## OH-terminated amorphous SiO$_2$ (4.1 OH nm⁻²), reaction O-H* + HfI4 → O-HfI3* + HI at a full inhibitor layer of (dimethylamino)trimethylsilane (bound by SiMe3(NMe2) + H* → SiC3H9* + C2H7N; 2.8 per nm²), less one molecule per cell,, A = 1.45 nm², P = 10 Pa
transition-state theory on ωB97M-V//r²SCAN+rVV10 results
remark: not checked against measurements; one patch of a glass that a learned potential made; the slab has a lower form; with estimated vibrations
Arrhenius activation energy of the reaction from the adsorbed state (250 °C): 0.78 eV
log10 of the rate constant of the reaction from the adsorbed state in s⁻¹ (250 °C): 5.6
log10 of the reverse rate constant in s⁻¹ (250 °C): 7.6
Arrhenius activation energy of desorption of the gaseous product (250 °C): 0.34 eV
log10 of the rate constant of desorption of the gaseous product in s⁻¹ (250 °C): 11.9
log10 of the reaction probability per collision (250 °C): -2.9